compound; space group; system; functional; remark; result
baddeleyite-type hafnium(IV) oxide; -; tantalum-lanthanum pair (Ta_Hf–La_Hf), charge +1, spin 1/2, about C1 symmetry, nucleus: Hf with 7 O at 2.02 to 2.49 Å, 2.04 Å from the atom with the most spin; PBEsol on HSE06 geometries; the isotropic part lacks core polarization; "isotropic hyperfine coupling constant of ¹⁷⁷Hf -14.2 MHz; ¹⁷⁷Hf anisotropic hyperfine parameter b (A∥ = a + 2b) -0.67 MHz"
hexagonal germanium dioxide; -; cerium on the germanium site; r²SCAN with HSE06 band edges; "less sure for a partly filled d or f shell; the host's gap may be too narrow; not checked against measurements"; "(-/0) level relative to the valence band maximum 4.85 eV; (-/0) level's depth below the conduction band minimum 0.64 eV"
monoclinic InGaZnO₄ (indium gallium zinc oxide); P2/m, monoclinic; vacancy-gallium pair (V_In–Ga_Zn), cation-ordered structure, In site coordinated by 6 O, average distance 2.19 Å, total magnetic moment 1 μB for q = -1 and 0 μB for q = -2; HSE06 + one-dimensional multiphonon theory; such values missed their lab check badly, and real capture can be far faster; "electron trapping cross-section at 300 K, direct multiphonon mechanism, trap charge -1 before capture 3.9e-18 cm²; electron trapping cross-section at 150 K, direct multiphonon mechanism, trap charge -1 before capture 7.7e-19 cm²; electron trapping cross-section at 450 K, direct multiphonon mechanism, trap charge -1 before capture 8.2e-18 cm²; direct multiphonon electron capture coefficient at 300 K for the defect in charge state -1 9e-11 cm³/s; activation energy of the electron capture cross-section near 300 K, charge state -1 0.05 eV"
mono-F-terminated Si(100)-(2×1) (one F bonded to each dimer atom); -; "etch step F(g) → F (on the site's own Si), with the surface's Ge-Si (the named bond) parted (the first reaction of F• near the Si-Ge back bond of (*Ge)2(*SiF)SiF; Ge in place of two of the site's Si neighbours), cell area 1.18 nm²"; HSE06-D3(BJ)//r²SCAN+rVV10 with a ωB97M-V cluster correction; "r2SCAN+rVV10 missed its lab check on barriers; a barrierless path may exist; a lower path may exist; another bond may react more easily; semilocal DFT tends to lower or remove radicals' barriers; the etchant has already bound at the start; the path was followed in a higher electronic state; the saddle may be that of another motion"; "reaction barrier with respect to the path's starting point 0.29 eV; relative energy of the transition state, with the separated reactants as zero -2.14 eV"
adsorbate-free β-phase Ga₂O₃(010); -; ordered monolayer of the carboxylic acid C9H18O2 (R-COOH → RCOO* + H*, R = octyl, H* on a surface anion); optB88-vdW on rev-vdW-DF2 geometries; this kind of calculation missed its lab check; coverage Γ of lowest E per molecule (tested at 1.46, 2.91 and 4.37) 1.46 molecules/nm²
reaction Hf(CH3O)(MeCp)2(CH3)(g) + SiH3N(CH3)2(g) → HfSi(s) + 2 cyclo[C(CH2)CHCHCHCH](g) + CH3NCH2(g) + HCHO(g) + 3 H2(g) + CH4(g); -; -; r²SCAN+rVV10//rev-vdW-DF2; this method missed its lab check, putting depositions too far uphill; "electronic energy of reaction 7.19 eV; Gibbs reaction energy at 200 °C, all gases at 1 bar each 2.64 eV; Gibbs reaction energy at 300 °C, all gases at 1 bar each 1.84 eV; Gibbs reaction energy at 400 °C, all gases at 1 bar each 1.04 eV"
a free-standing (-111) film of 6 cation layers cut from monoclinic (P21/c) Hf0.5Zr0.5O2; -; Hf and Zr in alternate planes, bare, doped with 1 Ce for Hf per 44 Å² cell, dopants in the outermost cation layer; one-shot HSE06 on r²SCAN+rVV10 orbitals and geometries; the same calculation in r2SCAN+rVV10 missed its lab check; Ce segregation energy from the middle of the slab, negative values favourable -1.069 eV per Ce
CH3CH(CH3)NCHCH3 adsorbed on Ni/Si-terminated NiSi(010) (axes b < a < c); -; -; rev-vdW-DF2; this method missed its lab check; "binding energy to the surface (negative if bound) -2.20 eV; ΔEf (vs. CH₄(g), NH₃(g), H₂(g)) 2.32 eV"
NH₂/OH/NH-terminated a-Si₂N₂O (1.7, 3.4 and 3.4 groups/nm², respectively); -; etch step (*N)(*O)2SiF + HF(g) + H2O(g) → (*N)(*O)SiF2 + *OH + H2O(g) (HF breaking the Si-O back bond, with H2O as the proton's relay), bond cleavage at the Si initially bound to F (1.59 Å), O (1.62 Å), O (1.62 Å) and N (1.70 Å), the broken bond being 1.62 Å long, 1.18 nm² cell; RPBE//r²SCAN+rVV10; "not checked against measurements; its edge-sharing tetrahedra may be unusually reactive; one patch of a glass that a learned potential made; one site of one small amorphous model; the surface is metastable, as it has a lower form"; "ΔE_rxn with reactants and products at infinite separation 0.20 eV; reaction energy from separated reactants to adsorbed products -0.07 eV"
amorphous indium-gallium oxide (2:1 In:Ga); -; "O atom (of a hydroxyl; neighbours Ga at 1.86 Å (which has 5 O), Ga at 1.96 Å (6 O); H at 1.014 Å; 1.01 Å from the defect) at an O vacancy holding two H (charge +2; as one H on metal and a hydroxyl; the missing O was bonded to 1 In and 2 Ga; nearest metals Ga at 1.8 Å, Ga at 2.0 Å, In at 2.6 Å, In at 3.3 Å and In at 3.3 Å)"; HSE06 on r²SCAN geometries; "such values missed their lab check; a learned potential made the glass; includes a lasting rearrangement of the glass"; "¹⁷O C_Q 5.62 MHz; η (EFG) 0.52"
lone platinum (Pt) atom on free-standing pristine monolayer 1H-WSe₂, lattice stretched 2% in both in-plane directions; -; adsorption site, 81-atom periodic sheet; r²SCAN+rVV10; -; "HOMO energy referenced to vacuum at the atom-bearing face -5.31 eV; energy of the lowest unoccupied state referenced to the atom-side vacuum level -3.91 eV"
HfCp(NMe2)3 adsorbed on bare In0.5Ga0.5As(110); -; molecularly adsorbed at 0.51 per nm²; rev-vdW-DF2//r²SCAN+rVV10; "the same calculation in r2SCAN+rVV10 missed its lab check; the alloy is an ordered stand-in"; ΔE_ads (negative means binding) -1.06 eV